## monoclinic VTaNb₂C₂ [Cm]
PBEsol results
density of states within about 0.2 eV of the Fermi level: 0.376 states/eV per atom
shear modulus (Hill average): 109.1 GPa
Young's modulus (Hill average): 283.8 GPa
Drude plasma energy (mean over directions): 2.984 eV
resistivity times mean free path, ρλ (mean over directions): 24.09 10⁻¹⁶ Ω m²
Poisson's ratio (Hill average): 0.301